- P at the Cu(111)/3C-SiC(111) coincidence interface with Si-terminated SiC, Γ = 1/0.72 atoms/nm², 13:9 interface supercell, twisted by 13.9°, SiC lattice strained -1.4% and -1.4%: GGA-PBEsol (remark: not checked against measurements; an idealized interface, with no sites tried inside the SiC) segregation energy from a substitutional site in bulk Cu (negative if bound) (most stable site) -0.78 eV
- Y–Ag pair (neutral atoms, isolated), lowest-energy electronic solution found, vs. two non-interacting atoms: scalar-relativistic r2SCAN (remark: not checked against measurements) interaction energy (2.2 Å apart) -0.359 eV, interaction energy (2.4 Å apart) -1.306 eV